Computed values

Si-on-C substitution near the interface of a nitrided SiO2 layer on 4H-SiC(11-20), in 4H-SiC, 5.3 Å from interface 2, site coordinated by 4 Si
functional: HISS
remark: one site in one model; the same calculation in HSE06 missed its lab check
Fermi level above the 4H-SiC VBM at which charge states +1 and 0 have equal formation energy: 0.40 eV